Computed values

At the MACE-MPA-0 (machine-learned potential) level, monoclinic W2NbCN2 (space group Pm) shows a Hill shear modulus of 63.59 GPa and a Young's modulus E in the Hill approximation of 177.9 GPa.
At the MACE-MPA-0 (machine-learned potential) level, MgZnSiO4 (space group Imma) shows a Hill shear modulus of 87.68 GPa, a Young's modulus E in the Hill approximation of 224.0 GPa, a νH of 0.277, a vL (polycrystal) of 8.104 km/s, a shear sound speed (polycrystalline) of 4.497 km/s and an elastic Debye temperature θD of 693.5 K.
At the EAM (force field) level, rhombohedral Ni-Cu compound NiCu4 (space group R-3m) shows a Hill shear modulus of 57.53 GPa, a Young's modulus E in the Hill approximation of 151.1 GPa, an elastic modulus C11 of 236.5 GPa, an elastic modulus C12 of 96.51 GPa, an elastic modulus C13 of 75.88 GPa and an elastic modulus C33 of 245.5 GPa.
According to MACE-MPA-0 (machine-learned potential), trigonal copper indium aluminum oxide Cu2InAlO4 (space group P-3m1) has a Hill shear modulus of 42.74 GPa, a Young's modulus E in the Hill approximation of 115.6 GPa, an elastic modulus C11 of 172.8 GPa, an elastic modulus C12 of 81.48 GPa, an elastic modulus C13 of 87.92 GPa and an elastic modulus C33 of 378.4 GPa.
At the SevenNet-0 (machine-learned potential) level, orthorhombic Ga4PAs3 (space group Amm2) (constrained to the Al4PAs3 lattice) shows a Hill shear modulus of 28.40 GPa, a Young's modulus E in the Hill approximation of 74.45 GPa, a νH of 0.311, a vL (polycrystal) of 4.609 km/s, a shear sound speed (polycrystalline) of 2.415 km/s and an elastic Debye temperature θD of 283.6 K.
At the PET-MAD-S 1.6 (machine-learned potential) level, monoclinic niobium tungsten titanium oxide NbWTi2O8 (space group Cm) shows a Hill shear modulus of 62.08 GPa, a Young's modulus E in the Hill approximation of 166.2 GPa, a νH of 0.338, a vL (polycrystal) of 6.759 km/s, a shear sound speed (polycrystalline) of 3.341 km/s and an elastic Debye temperature θD of 481.7 K.
At the MACE-MPA-0+D3(BJ) (machine-learned potential) level, tetragonal titanium orthosilicate (space group I-4) shows a Hill shear modulus of 10.66 GPa, a Young's modulus E in the Hill approximation of 25.71 GPa, an elastic modulus C11 of 46.18 GPa, an elastic modulus C12 of -17.41 GPa, an elastic modulus C13 of 9.13 GPa and an elastic modulus C33 of 45.01 GPa.
At the EAM (force field) level, hexagonal Pd-Au compound PdAu3 (space group P-6m2) shows a Hill shear modulus of 32.27 GPa, a Young's modulus E in the Hill approximation of 91.06 GPa, an elastic modulus C11 of 220.9 GPa, an elastic modulus C12 of 158.5 GPa, an elastic modulus C13 of 134.2 GPa and an elastic modulus C33 of 241.1 GPa.
When InN (P63mc) is measured, the Debye temperature is 674 K (300 K). According to GFN1-xTB (tight binding), hexagonal indium nitride (space group P-6m2) (remark: doubtful: the cell is unstable against strain in DFT) has a Hill shear modulus of 24.89 GPa, a Young's modulus E in the Hill approximation of 69.36 GPa, a νH of 0.393, a vL (polycrystal) of 4.496 km/s, a shear sound speed (polycrystalline) of 1.885 km/s and an elastic Debye temperature θD of 255.8 K.
At the PBEsol level, orthorhombic tin silicide Sn3Si5 (space group Pmm2) shows a Hill shear modulus of 36.57 GPa, a Young's modulus E in the Hill approximation of 92.90 GPa, a νH of 0.270, a Vickers hardness HV from an empirical formula of 5.521 GPa, a vL (polycrystal) of 5.298 km/s and a shear sound speed (polycrystalline) of 2.972 km/s.
According to PBEsol, marcasite-type FeSe2 (space group Pnnm) has a Hill shear modulus of 102.9 GPa, a Young's modulus E in the Hill approximation of 247.6 GPa, a νH of 0.203, a vL (polycrystal) of 6.096 km/s and a shear sound speed (polycrystalline) of 3.720 km/s.
According to r2SCAN, trigonal indium gallium aluminum antimonide InGaAlSb3 (space group P3m1) has a Hill shear modulus of 28.18 GPa, a Young's modulus E in the Hill approximation of 71.25 GPa, an elastic modulus C11 of 92.53 GPa, an elastic modulus C12 of 31.66 GPa and an elastic modulus C13 of 26.83 GPa.